Calculated properties

Calculations on a pair of neutral F and Bi atoms in vacuum (energies in the center-of-mass system, collision at zero impact parameter, lowest state found) with scalar-relativistic LDA (remark: not checked against measurements) yield a closest-approach distance at 300 eV of 0.747 Å, a closest-approach distance at 1000 eV of 0.526 Å and a closest-approach distance at 3000 eV of 0.357 Å.
With rev-vdW-DF2, we obtain for the reaction PF2O* → PFO* + F* on Ru(0001) (remark: not checked against measurements) an energy of reaction with all species adsorbed separately of 0.16 eV.
With HSE06 on r2SCAN+rVV10 geometries, we obtain for antipolar orthorhombic Pbca ZrO$_{2}$ with a carbon cation fraction of 3.12% (fully relaxed, single Zr$_{31}$CO$_{64}$ SQS) (remark: not checked against measurements) a total energy relative to the ferroelectric orthorhombic phase (Pca21) of -4.4 meV per formula unit.
Calculations on the 113° asymmetrical ($\bar{1}$ 0 2)/(0 2 $\bar{1}$) grain boundary of NiSi (MnP structure) with DFT (PBEsol) (remark: not checked against measurements) yield a grain-boundary energy γ$_{GB}$ of 1.24 J m-2.
Calculations on the B-S pair (interstitial B and S on Cu's site) in Cu (Fm-3m) (108-site supercell, 4.05 Å apart, sharing 1 host neighbour, B beside 6 Cu) with DFT (r2SCAN) yield an off-centre shift of sulfur relative to its lattice site of 0.14 Å.
Calculations on Ti(CH3CH(CH3)O)4(NH2) adsorbed on N/Ti-terminated TiN(100) with rev-vdW-DF2 yield a nearest surface N distance from adsorbate Ti of 2.08 Å, a minimum Ti(ads)-Ti(surf) bond distance of 3.03 Å, a nearest surface Ti distance from adsorbate O of 2.06 Å, a nearest surface Ti distance from adsorbate N of 2.14 Å, a length of the longest C-C bond within the adsorbed species of 1.53 Å and a max. Ti-O bond length (adsorbate) of 2.03 Å.
Calculations on wurtzite Al$_{0.83}$Sc$_{0.17}$N alloyed with Gd at 2.08% of the cation sites (0 GPa, one Al$_{39}$Sc$_{8}$GdN$_{48}$ quasirandom supercell, spatially uniform +P to −P switching through P6_3/mmc) with DFT-LDA (remark: the same calculation in r2SCAN+rVV10 missed its lab check; real films switch at far lower fields) yield an intrinsic coercive field from the maximum slope of the switching path, forward of 17.2 MV/cm and an intrinsic coercive field from the maximum slope of the switching path, backward of 17.4 MV/cm.
With rev-vdW-DF2, we obtain for the reaction Rh(cod)(Cp)* → Rh(Cp)* + cod* on Rh(111) precovered with 3.8 NH per nm² (1.57 nm² cell, cod: 1,5-cyclooctadiene) (remark: this method missed its lab check on clean surfaces' barriers; DFT didn't follow the whole path) a transition-state energy relative to the adsorbed reactant of 1.94 eV and a transition-state level on the energy profile, with the gas-phase reactant as zero of 0.94 eV.
With G0W0@r2SCAN + r2SCAN relaxation energies, we obtain for W on Al's site in α-AlF3 (R-3c) (remark: spin-orbit coupling matters here, and is left out; less sure for a partly filled d or f shell; an unsure finite-size correction; the carriers may be the host's own; a charge may not be stable; the host's gap may be too narrow; not converged with the cell's size; not checked against measurements) a trap level E$_{t}$ − E$_{v}$ (+3/+2) of 3.05 eV.
With LAK on r2SCAN geometries, we obtain for an O atom (bonded to 2 In and 1 Ga; 3.85 Å from the defect) at an O vacancy (charge 0; the missing O was bonded to 1 In, 1 Ga and 2 Zn; nearest metals Ga at 1.7 Å, Zn at 1.9 Å, Zn at 2.0 Å, In at 2.9 Å and Ga at 3.2 Å) in amorphous In-Ga-Zn oxide (In:Ga:Zn = 4:2:3) (remark: such values missed their lab check; a learned potential made the glass) a nuclear quadrupole coupling constant C_Q of ¹⁷O of 6.19 MHz.
With HSE06 on r2SCAN geometries, we obtain for a Zn atom (bonded to 4 O at 1.88 to 2.19 Å) in non-crystalline In–Ga–Zn oxide with [In]:[Ga]:[Zn] = 1:4:1 (quenched, defect-free, sample ID 2) (remark: such values missed their lab check; a learned potential made the glass) a QCC C_Q for Zn-67 of 47.4 MHz.
Calculations on the gas-phase protolysis Si(CH3)3(N(CH3)2) + HCOOH → Si(CH3)3(OCHO) + HN(CH3)2 with ωB97M-V//ωB97X-D3(BJ) yield a ΔH of reaction at 298 K of -50.7 kJ mol⁻¹, a Δ$_{r}$G(100 °C, 1 bar) of -51.1 kJ mol⁻¹, a Δ$_{r}$G(200 °C, 1 bar) of -51.3 kJ mol⁻¹, a Δ$_{r}$G(300 °C, 1 bar) of -51.6 kJ mol⁻¹ and a Δ$_{r}$G(400 °C, 1 bar) of -51.8 kJ mol⁻¹.
Calculations on the reaction MoH2(EtCp)2(g) + 4 chd(g) → Mo(s) + 4 C6H6(g) + 7 C2H4(g) (chd: 1,3-cyclohexadiene) with ωB97M(2) with measured sublimation enthalpies (remark: the same calculation in ωB97M-V missed its lab check) yield an enthalpy of reaction at 298 K of 1.64 eV.
Calculations on the reaction Si(nBu)(OH)3 → Si(nBu)(OH)2* + OH* (Si(nBu)(OH)3 = butyltrihydroxysilane) on bare W(110) (1.13 nm² cell) with r2SCAN+rVV10 (remark: not checked against measurements) yield a reaction energy to the adsorbed products relative to the separated reactants (annealed surface) of -2.78 eV.
With r2SCAN+rVV10 on r2SCAN geometries, we obtain for one impact of a neutral 14 eV Ar atom on graphite(0001) (incident at 60° from the normal, on a line that passes 1.79 Å from C at the top and 1.37 Å from C at the top, slab at 0 K, at the moment of the greatest force on the projectile) (remark: not checked against measurements; one trajectory, not a mean) a system potential energy measured from that of the unperturbed target and the free projectile of 2.52 eV.
With optB88-vdW//rev-vdW-DF2, we obtain for the reaction CH3C(C)CCH3* → CH3C(C)CCH2* + H* on Ru/Si-terminated CsCl-type RuSi(110) (remark: not checked against measurements) an energy of reaction with all species adsorbed separately of 0.43 eV.